Calculated properties

HSE06+D3(BJ) predicts that the (001) surface of LuN [Fm-3m] (11.9 Å film) has a computed electronic band gap of 1.14 eV. Experiment gives bulk LuN (rock-salt, Fm-3m) a band gap of 1.55 eV. DFT-PBEsol predicts that the (110) surface of SnGeSSe [Pmc21] (14.6 Å film) has a computed lowest direct bandgap of 0.938 eV.